Task: estimate the DFT (PBEsol) result for CaLaCo4As4 [No. 123].
Answer: volume 16.2 Å³/atom

Q: What does HSE06 hybrid DFT give for a Sb-for-Pb substitution (9-fold site) in Sr5Pb3F [No. 69] (1/12 substitution)?
A: The substitution energy is -1.48 eV.

Task: estimate the MACE-MPA-0 (machine-learned potential) result for the (11-20) surface of SrAuP [P-6m2] (4.3 Å film).
Answer: surface energy 0.76 J/m2

Q: What does DFT (PBEsol) give for Ge2Si(10-10) [No. 164] (film thickness: 13.7 Å, termination: H)?
A: The ionization potential is 4.46 eV.

Task: estimate the r2SCAN meta-GGA result for the (101) surface of GdNbO4 [I41/a] (14.2 Å film).
Answer: surface energy 1.19 J/m2

Task: estimate the SCAN+rVV10 result for Nb2W2Se5Te3 [P1].
Answer: density of states within about 0.4 eV of the Fermi level 0.488 states/eV per atom

Task: estimate the r2SCAN meta-GGA result for Cd substituting for Zn in W2Ir3Zn [P4/mmm] (1 in 4).
Answer: density of states within about 0.4 eV of the Fermi level 0.457 states/eV per atom

Task: estimate the r2SCAN+SOC result for Sr2Pd5Au5 [No. 47].
Answer: density of states within about 0.4 eV of the Fermi level 0.436 states/eV per atom

Task: estimate the MS-PBEl result for TiPdZnAl [F-43m] (remark: doubtful: it includes the strain energy of another functional's geometry).
Answer: formation energy -0.57 eV/atom

Task: estimate the DFT (PBEsol) result for a (010)-oriented slab of ordered Mg0.5Hg0.5S (slab thickness of about 9 Å, surface indexed in the ordered cell).
Answer: lattice constant a 7.041 Å, lattice constant b 7.097 Å, mean distance to the nearest neighbour 2.416 Å and height between the outermost atoms 8.009 Å

Task: estimate the r2SCAN+SOC result for the (110) surface of ScAu [Pm-3m] (4.7 Å film).
Answer: work function 3.72 eV

Task: estimate the DFT (PBEsol) result for CaZn7O8 [No. 156].
Answer: bulk modulus 133 GPa

Task: estimate the DFT (PBEsol) result for Sr2Mg6Sn3 [No. 189].
Answer: bulk modulus 37 GPa

Q: What does r2SCAN meta-GGA give for PbCd3Se3S [No. 8]?
A: The hole mass (harmonic mean over directions) is 0.880 m_e, the shear modulus (Hill average) is 8.05 GPa, the Young's modulus (Hill average) is 22.37 GPa, the energy of mixing from PbCd3S4 and PbCd3Se4 in the Cm structure is -2.938 meV/atom, the Poisson's ratio (Hill average) is 0.389 and the longitudinal speed of sound in a polycrystal is 2.753 km/s.

Task: estimate the DFT (PBEsol) result for a (100)-oriented slab of Fe2Co3Ni2 (roughly 8 angstroms thick, using the ordered phase's crystallographic axes, outermost iron atoms replaced by copper).
Answer: magnetic moment 1.28 μB/atom

Task: estimate the DFT (PBEsol) result for WTiC2 [No. 157].
Answer: density of states within about 0.4 eV of the Fermi level 0.460 states/eV per atom